First-principles data

rev-vdW-DF2 with HSE06 band edges run on InN (indium nitride), Mg(In), with the pure elements as reservoirs (remark: an unsure finite-size correction; not checked against measurements) finished: midgap formation energy = -0.09 eV, lowest-formation-energy charge state at midgap = -1 e
r2SCAN with HSE06 band edges run on 3C-CSi, Pd(i), with the pure elements as reservoirs (remark: a lower state may be missing; not checked against measurements) finished: midgap formation energy = 7.72 eV, lowest-formation-energy charge state at midgap = 1 e
r2SCAN with HSE06 band edges run on ScAl7N8 [Cm], interstitial Ru, an ordered alloy, with the pure elements as reservoirs (remark: a lower state may be missing; an unsure finite-size correction; not checked against measurements) finished: midgap formation energy = 6.21 eV, lowest-formation-energy charge state at midgap = 2 e
r2SCAN with HSE06 band edges run on zinc-blende GeSi [F-43m], Ca(Ge), with the pure elements as reservoirs (remark: not converged with the cell's size; not checked against measurements) finished: midgap formation energy = 2.84 eV, lowest-formation-energy charge state at midgap = -1 e